compound, space group, functional, formation energy [eV/atom]
Au2Al2SeS3, C2, r²SCAN, -0.70
intermetallic YMnAl2, Cmcm, r²SCAN, -0.41
Co-Cl boracite (Co3B7O13Cl), R3c, r2SCAN+U, -2.33
rubidium manganese thorium selenide (RbMnThSe3), Cmcm, r2SCAN+rVV10, -1.53
CaLaAg2, P4/mmm, r²SCAN, -0.28
CdBrCl, P3m1, r2SCAN+rVV10, -1.23
Sc5PS4, Immm, r²SCAN, -2.06
Mg7Ti, Fm-3m, r²SCAN, 0.08
Hf2TiNi2Pd2As4, Pm, r²SCAN, -0.80
cesium potassium selenide (Cs2K12Se7), P-6, r2SCAN+rVV10, -1.29
Ti2VCo3, P4/mmm, r²SCAN, -0.32
Ga2GeO4F2, Pnma, r²SCAN, -2.28
intermetallic Sc2NiCu3, R-3m, r²SCAN, -0.28
intermetallic Ti4Ir3Zn, Fmmm, r²SCAN, -0.76
LaY2Ir2PtZn3, Amm2, r²SCAN, -0.81
intermetallic ScFe6Ga6, Immm, r²SCAN, -0.28
Mn6FeCo5, Immm, r²SCAN, -0.09
intermetallic YPt2Ga2, I4/mmm, r²SCAN, -1.00
intermetallic FeNi14Zn, Amm2, r²SCAN, -0.02
intermetallic Nb10Sn7, P-31m, r²SCAN, -0.12
intermetallic La4MgRu2, P1, r²SCAN, -0.19
barium ruthenium tantalum oxide (Ba3Ru2TaO9), P63/mmc, r²SCAN, -2.53
palladium silver selenide (Pd7AgSe2), I4/mmm, r²SCAN, -0.12
francium potassium hydride (Fr3K2H5), C2/m, r2SCAN+rVV10, -0.24